With DFT-PBEsol, we obtain for rutile TiO2 with 1 Ti replaced by Y and 1 O by F in a supercell of 8 formula units (energetically preferred among the configurations studied, no residual stress, space group No. 8 (Cm), a ≤ b (ideal rutile host axes), monodomain at 0 K with strain held fixed) (remark: the same calculation in r2SCAN+rVV10 missed its lab check; undoped rutile TiO2 comes out much too soft) a lowest principal static dielectric constant of 24.7, an intermediate principal static relative permittivity of 61.3 and a static dielectric constant εs (largest principal component) of 97.2.
With DFT-PBEsol, we obtain for rutile TiO2 with 1 Al for Ti and 1 F for O in 8 formula units (lowest arrangement found, (001) film at +2% biaxial strain, space group Cm, the ideal rutile cell's axes a ≤ b, single domain at 0 K and fixed strain) (remark: the same calculation in r2SCAN+rVV10 missed its lab check; the cell is polar, so this may be a frozen ferroelectric's response; undoped rutile TiO2 comes out much too soft) a lowest principal static dielectric constant of 79.4, an intermediate principal static relative permittivity of 143 and a static dielectric constant εs (largest principal component) of 251.
With DFT (LDA), we obtain for BaSnO3 crystallized in a perovskite lattice ((110) film at +2% biaxial strain, space group Ibam, pseudocubic axes a ≤ b, single domain at 0 K and fixed strain) (remark: not checked against measurements; the gap is narrow, which makes responses unsure) a lowest principal static dielectric constant of 19.2, an intermediate principal static relative permittivity of 22.9 and a static dielectric constant εs (largest principal component) of 23.1.
Calculations on rutile TiO2 ((110) film at +1% biaxial strain, space group Imma, the ideal rutile cell's axes a ≤ b, single domain at 0 K and fixed strain) with DFT (LDA) (remark: the same calculation in r2SCAN+rVV10 missed its lab check; undoped rutile TiO2 comes out much too soft) yield a lowest principal static dielectric constant of 144, an intermediate principal static relative permittivity of 217 and a static dielectric constant εs (largest principal component) of 680.
Calculations on rutile TiO2 ((111) film strained 50% of the way to the lattice of MoO2, space group C2/c, the ideal rutile cell's axes a ≤ b, single domain at 0 K and fixed strain) with DFT (LDA) (remark: the same calculation in r2SCAN+rVV10 missed its lab check; undoped rutile TiO2 comes out much too soft) yield a lowest principal static dielectric constant of 103, an intermediate principal static relative permittivity of 106 and a static dielectric constant εs (largest principal component) of 262.
With r2SCAN+rVV10 with PBEsol's Born charges and ε∞, we obtain for Hf-substituted perovskite SrTiO3 (1 Hf on Ti sites per 4 formula units) ((111) film clamped to the lattice of SrRuO3, space group P1, pseudocubic axes a ≤ b ≤ c, single domain at 0 K and fixed strain) (remark: this method missed its lab check; a very soft mode makes the permittivity uncertain normal to the film; functionals disagree over twofold along one direction; for one orientation of the dopants; the cell is polar, so this may be a frozen ferroelectric's response; omits the quantum motion that keeps real SrTiO3 non-polar) a lowest principal static dielectric constant of 54.1, an intermediate principal static relative permittivity of 351 and a static dielectric constant εs (largest principal component) of 770.
With DFT-PBEsol, we obtain for TiO2 in the rutile structure with Al on 2 of the Ti sites and 1 O site left vacant in 8 formula units (single-domain (100) film held at -2% biaxial strain, 0 K, fixed cell, most favorable configuration found, space group P1, ideal rutile coordinate system) (remark: the same calculation in r2SCAN+rVV10 missed its lab check; undoped rutile TiO2 comes out much too soft) a lowest principal static dielectric constant of 27.2, an intermediate principal static relative permittivity of 31.0 and a static dielectric constant εs (largest principal component) of 61.0.
With DFT (LDA), we obtain for perovskite CaTiO3 with 1 Y for Ti and 1 Nb for Ti in 8 formula units (lowest arrangement found, stress-free, space group P1, pseudocubic axes a ≤ b ≤ c, single domain at 0 K and fixed strain) (remark: the same calculation in r2SCAN+rVV10 missed its lab check; the cell is polar, so this may be a frozen ferroelectric's response; r2SCAN+rVV10 overestimates undoped CaTiO3's permittivity) a lowest principal static dielectric constant of 60.5, an intermediate principal static relative permittivity of 119 and a static dielectric constant εs (largest principal component) of 247.